Computed values

[PET-MAD-S 1.6+D3(BJ) (machine-learned potential)] Hg3BeSeTe3 (space group Pmm2): shear modulus (VRH average) = 16.69 GPa, polycrystalline Young's modulus (Hill) = 44.75 GPa, Poisson's ratio (Hill) = 0.340, longitudinal wave velocity of the polycrystalline aggregate = 3.042 km/s, vt (polycrystal) = 1.496 km/s, Debye characteristic temperature from elastic data = 161.2 K
[PBEsol] Mg2SeTe (space group P4/mmm): shear modulus (VRH average) = 37.42 GPa, polycrystalline Young's modulus (Hill) = 91.87 GPa, C11 = 106.0 GPa, C12 = 33.72 GPa, C13 = 28.27 GPa
[SevenNet-l3i5 (machine-learned potential)] SrZrSi2O7 (space group C2): shear modulus (VRH average) = 57.21 GPa, polycrystalline Young's modulus (Hill) = 149.9 GPa, Poisson's ratio (Hill) = 0.310, longitudinal wave velocity of the polycrystalline aggregate = 7.278 km/s, vt (polycrystal) = 3.820 km/s, Debye characteristic temperature from elastic data = 536.0 K
[SevenNet-0 (machine-learned potential)] Ba2Mg3O5 (space group Immm): shear modulus (VRH average) = 51.02 GPa, polycrystalline Young's modulus (Hill) = 129.5 GPa, max. Γ phonon freq. (computed cell) = 508.5 cm⁻¹, Poisson's ratio (Hill) = 0.269, longitudinal wave velocity of the polycrystalline aggregate = 5.798 km/s, vt (polycrystal) = 3.259 km/s
[SevenNet-l3i5 (machine-learned potential)] SrCaRhGa (space group R3m): shear modulus (VRH average) = 8.14 GPa, polycrystalline Young's modulus (Hill) = 22.17 GPa, C11 = 62.84 GPa, C12 = 48.41 GPa, C13 = 9.59 GPa, C33 = 25.62 GPa
[PBEsol] BaCaAgBi (space group F-43m): shear modulus (VRH average) = 16.62 GPa, polycrystalline Young's modulus (Hill) = 43.19 GPa, C11 = 62.23 GPa, C12 = 22.77 GPa, C44 = 14.81 GPa, Poisson's ratio (Hill) = 0.300
[PET-OMAD-S (machine-learned potential)] Mg2Si2As3P (space group C2): shear modulus (VRH average) = 26.60 GPa, polycrystalline Young's modulus (Hill) = 69.98 GPa, max. Γ phonon freq. (computed cell) = 450.8 cm⁻¹, energy of mixing ΔE_mix (reference states: MgSiP2 and MgSiAs2, both in space group I-42d) = 1.094 meV atom⁻¹, Poisson's ratio (Hill) = 0.315, longitudinal wave velocity of the polycrystalline aggregate = 5.461 km/s
[r2SCAN] CsRbH4N2 (space group Pm): shear modulus (VRH average) = 7.26 GPa, polycrystalline Young's modulus (Hill) = 18.58 GPa, Poisson's ratio (Hill) = 0.280, longitudinal wave velocity of the polycrystalline aggregate = 2.757 km/s, vt (polycrystal) = 1.525 km/s